Computed values

[r²SCAN+rVV10] C8H20I4N2Pb (P21/c): electron effective mass = 0.37 m0